Calculated properties

| Formula | Space group | Case | Functional | Remark | Hole mass (harmonic mean over directions) [m_e] |
|---|---|---|---|---|---|
| ScAl7N8 | Cm | +3% shear strain between [100] and [001] | PBEsol | doubtful | 0.792 |